Compound, Symmetry, Theory, Result
ordered ScHf0.5Zr0.5, "Pmm2, No. 25", r2SCAN, mean Bader atomic volume of scandium 16.2 Å3; mean Bader atomic volume of hafnium 33.3 Å3; mean Bader atomic volume of zirconium 29.2 Å3
La-Au-In compound La3Au4In2, "C2/m, No. 12", r2SCAN, DOS at EF with SOC 0.62 per eV per atom
titanium silver carbide (Ti2AgC), "P63/mmc, No. 194", r2SCAN, shortest Ti–C bond length 2.10 Å; shortest Ti–Ag bond length 2.95 Å
C16H14Cl2N2O2, "P-1, No. 2", r²SCAN+rVV10, m*_DOS (electrons) 3.9 mₑ; electron effective density of states (Nc) at 300 K 1.9e+20 per cm³; energy offset of the second conduction band from the first 1.39 eV; hole effective mass 9.3 mₑ; hole DOS effective mass 13 mₑ; effective density of states for holes at T = 300 K 1.2e+21 per cm³
C14H12O8S, "P-1, No. 2", HSE06, computed Eg^dir 4.25 eV; computed band-gap energy (incl. SOC) 4.25 eV
radium aluminum americium oxide (Ra2AlAmO5), "P21, No. 4", r2SCAN, energy above the convex hull 0.0 meV/atom; atomization energy per atom 5.62 eV atom⁻¹; crystal density 8.54 g/cm^3; heat of formation with spin-orbit effects included -3.078 eV atom⁻¹
Ga2CrVO6, R3, r²SCAN+U, Ga 4s PDOS per atom integrated over occupied states 0.5; occupied Ga 4s band center relative to the valence band maximum -7.32 eV; Ga 4p PDOS per atom integrated over occupied states 0.7; occupied Ga 4p band center relative to the valence band maximum -5.45 eV; Cr 3d PDOS per atom integrated over occupied states 4.1; occupied Cr 3d band center relative to the valence band maximum -2.82 eV
Y-Pd-Al compound Y2Pd3Al5, "Ibam, No. 72", r2SCAN, width of the energy range where the principal components of Re ε differ in sign 0.00 eV; average interband dielectric loss factor ε″ over the 800–2500 nm band 42
tantalum iridium tetratelluride, "Cm, No. 8", r²SCAN+rVV10, EFG tensor eigenvalue Vzz for Ta -20.1 ×10²¹ V/m²; Ta quadrupolar asymmetry parameter ηQ 0.47; abs(CQ) for Ta 1541 MHz; highest NQR transition frequency for Ta 323 MHz
Ba-Ir-In compound BaIrIn6, "P4/mmm, No. 123", r2SCAN, electronic DOS at the Fermi energy 0.35 per eV per atom
calcium vanadium oxide (CaV2O4), "P21/m, No. 11", r²SCAN+U, ⟨q_Bader⟩(Ca) 1.60 e; ⟨q_Bader⟩(V) 1.90 e; ⟨q_Bader⟩(O) -1.35 e
K2NpGeS4, "P2/m, No. 10", HSE06, computed band gap 1.68 eV